First-principles data

[r2SCAN hyperfine tensors in a cluster-correlation expansion (single nuclei)] NV⁻ in diamond (ε = (+0.6, +0.6, 0)%, [¹³C] = 2.45%): T_2* = 0.468 µs
[r2SCAN hyperfine tensors in a cluster-correlation expansion (single nuclei)] charge-neutral VV centre in 3C-SiC with 2.7% carbon-13 and 0.8% silicon-29 at an applied strain of (+1.5, +1.5, 0)%: T_2* = 1.03 µs
[r2SCAN hyperfine tensors in a cluster-correlation expansion] NV⁻ in 3C-SiC (side Ge, ε = (−2, −2, 0)%, [¹³C] = 2.24%, [²⁹Si] = 2%): T_2* = 0.764 µs, Hahn-echo coherence time T_2 = 1.47 ms